DFT results

DFT-r2SCAN gives LaNiN (P4$_2$/mmc) a shear modulus of 47.0 GPa, a Young's modulus of 126 GPa, a Poisson ratio of 0.34, a density of 7.12 g/cm³, a hydrostatic bulk modulus of 132 GPa and a universal anisotropy index of 0.81.

DFT-r2SCAN gives recoil-free γ-ray resonance absorption by iridium-193 in Rh$_6$IrPd (P4/mmm) an isomer shift against Ir metal (Ir) of 0.78 mm/s.

r2SCAN+U predicts that AgMnInCl6 (P42nm) has a nearest neighbours (In–Cl) of 2.53 Å, a nearest neighbours (Mn–Cl) of 2.55 Å and a nearest neighbours (Ag–Cl) of 2.70 Å.

r2SCAN+rVV10 shifted to the HSE06 gap gives C14H13N5O5 (P-1) a calculated onset above band gap of 0.05 eV, an onset of direct absorption at 10 per μm of 2.64 eV, a direct absorption at 589 nm of 0.00 per μm and an efficiency of an ideal solar cell 0.5 μm thick by direct absorption of 8.6 %.

DFT-r2SCAN predicts that PbPa$_2$O$_7$ (R$\bar{3}$m) has a formation energy of -2.9 eV per atom.

DFT-r2SCAN predicts that Sc3Mn2PdGe3 (Amm2) has a states at the Fermi level per eV per atom of its element (Sc 3d) of 0.51, a states at the Fermi level per eV per atom of its element (Mn 3d) of 0.53, a states at the Fermi level per eV per atom of its element (Pd 4d) of 0.11, a states at the Fermi level per eV per atom of its element (Ge 4s) of 0.006 and a states at the Fermi level per eV per atom of its element (Ge 4p) of 0.094.

r2SCAN+U+rVV10 predicts that TlMnH$_2$Cl$_8$ (C2/m) has an energy above hull of 36 meV/atom, a density of 3.29 g/cm³ and a formation energy with spin-orbit coupling of -0.852 eV/atom.

DFT-r2SCAN gives Sc4AsSe3 (Cmmm) (remark: metallic, and in good metals electrons carry most of the heat) a bulk over shear modulus of 1.70, a longitudinal sound speed of 5.56 km/s, a transverse sound speed of 3.19 km/s, a mean sound speed of 3.54 km/s, a Debye temperature of 385 K and a minimum lattice thermal conductivity of 0.89 W/(m K).

Measurements on CuAlSnSe4 (tetragonal) find a band gap of 1.9 eV. DFT-HSE06 predicts that CuAlSnSe4 (I-4) has a calculated band gap of 1.6 eV.

DFT-r2SCAN gives Ba5Ga2Al3Sn (P-6m2) an interband ε2 (3 eV) of 16 and an interband ε2 (5 eV) of 4.5.

DFT-r2SCAN predicts that K$_4$OsO$_5$ (C2) has an electron mass (along b) of 5.9 m_e.

DFT-r2SCAN predicts that Ni$_{16}$GeP$_5$ (P$\bar{1}$) has a calculated band gap of 0.0 eV.

r2SCAN+rVV10 shifted to the HSE06 gap gives Cs2PdI6 (I4/mmm) a refractive index at 589 nm (across c) of 3.11 and a refractive index at 589 nm (along c) of 1.76.

DFT-r2SCAN predicts that Au2MnAl (P4/mmm) has a nearest neighbours (Au–Al) of 2.76 Å and a nearest neighbours (Au–Mn) of 2.76 Å.

DFT-r2SCAN predicts that Hf$_3$Zr$_2$In$_3$ (Pmmm) has a mean Bader basin volume (Hf) of 20.2 Å³, a mean Bader basin volume (Zr) of 18.5 Å³ and a mean Bader basin volume (In) of 25.7 Å³.

DFT-r2SCAN gives Sr$_2$Ag$_2$Zn (C2/m) a formation energy of -0.3 eV per atom.